Ba₂MgSbAs (Cmc2₁, #36) / r²SCAN+rVV10 / ratio of bulk to shear moduli (K/G) 1.79 / longitudinal elastic wave velocity (vl) 3.54 km s⁻¹ / transverse speed of sound 2.00 km s⁻¹ / average sound speed v_avg 2.23 km s⁻¹ / Debye temperature (ΘD) 203 K / minimal lattice thermal conductivity (k_min) 0.39 W m⁻¹ K⁻¹
Mg₄Pd₃Zn (P4/mmm, #123) / r²SCAN / ⟨q_Bader⟩(Mg) 1.57 e / ⟨q_Bader⟩(Pd) -1.69 e / ⟨q_Bader⟩(Zn) -1.23 e
Sm2H4S (R-3m) / r²SCAN / V/N 13 Å3/atom
YMgRhCu (F-43m, #216) / r²SCAN / V/N 18 Å3/atom
Zn₃BeTe₄ (I-42m, #121) / HSE06 / calculated minimum vertical gap between the valence and conduction bands 2.81 eV / calculated band gap including spin-orbit coupling 2.48 eV / calculated min. direct gap (incl. SOC) 2.50 eV
MgAg4Ga2 (I4/mmm) / r²SCAN / main component Vzz of the EFG tensor at Mg 0.26 ×10²¹ V/m² / asymmetry parameter of the electric field gradient at Mg 0.04 / Mg quadrupolar coupling constant CQ (absolute value) 1.25 MHz / highest pure quadrupole resonance frequency of magnesium 0.373 MHz / main component Vzz of the EFG tensor at Ag 5.35 ×10²¹ V/m² / asymmetry parameter of the electric field gradient at Ag 0.06
RbTlSnSe3 (C2/m) / r²SCAN+rVV10 / main component Vzz of the EFG tensor at Rb 2.66 ×10²¹ V/m² / asymmetry parameter of the electric field gradient at Rb 0.08 / Rb quadrupolar coupling constant CQ (absolute value) 8.57 MHz / highest pure quadrupole resonance frequency of rubidium 4.29 MHz / main component Vzz of the EFG tensor at Tl -10.3 ×10²¹ V/m² / asymmetry parameter of the electric field gradient at Tl 0.71
Tl₆ICl₅ (C2/m, #12) / r²SCAN+rVV10 / formation energy from the elements -1.1 eV atom⁻¹
rubidium bisulfide (P2₁/m, #11) / r²SCAN+rVV10 / formation energy from the elements -0.9 eV atom⁻¹ [experiment: RbSH (R-3m): formation enthalpy = -62.4 kcal/mol, or -0.902 eV/atom (298 K)]
Ce₂CoRu₃ (R-3m, #166) / r²SCAN / interband imaginary permittivity ε″ at 3 eV 20 / interband imaginary permittivity ε″ at 5 eV 9.6
cadmium diiodide (P-3m1, #164) / r²SCAN shifted to the HSE06 gap+SOC / refractive index in the long-wavelength limit 2.24 / clamped-ion dielectric permittivity ε(∞) 5.00 / refractive index at 589 nm 2.35 / double refraction at long wavelengths 0.032 / birefringence at 589 nm 0.034 / Abbe value 14 [experiment: CdI2 (phase not stated): refractive index = 2.7 (at 600 nm), electronic permittivity = 4.3 (along c, infrared reflectivity), size of the birefringence = 0.3 (single crystal, at 400 nm, approximate, uniaxial negative, near absorption threshold)]
Sr₂BiNbO₆ (P4mm, #99) / r²SCAN shifted to the HSE06 gap+SOC / refractive index in the long-wavelength limit 2.15 / clamped-ion dielectric permittivity ε(∞) 4.63 / refractive index at 589 nm 2.28 / double refraction at long wavelengths 0.090 / birefringence at 589 nm 0.181 / Abbe value 8.4
FrRbAt₂ (R-3m, #166) / r²SCAN+rVV10 / electron band mass 0.28 m₀
ilmenite-type magnesium metastannate / r²SCAN / elastic tensor component C15 -5.8 GPa
RbKIn₂Te₄ (I422, #97) / r²SCAN+rVV10 / In–Te nearest-neighbor distance 2.83 Å / Rb–K nearest-neighbor distance 3.68 Å
CsCuAs (C2/m, #12) / r²SCAN+rVV10 / bulk modulus K 25 GPa